Computed values

With HSE06 hybrid DFT, we obtain for a native zirconium interstitial (Zr_i) in monoclinic ZrO2 (charge +3, spin 1/2, about C1 symmetry, nucleus: Zr with 7 O at 2.01 to 2.26 Å, 2.96 Å from the atom with the most spin) (remark: hardly checked against measurements for such a metal; much of the isotropic part may be the PAW potential's error; the isotropic part is numerically unsure by about 3 MHz; the orbital term is left out, and may be large; the isotropic part lacks core polarization) an isotropic hyperfine parameter a for zirconium-91 of 4.85 MHz.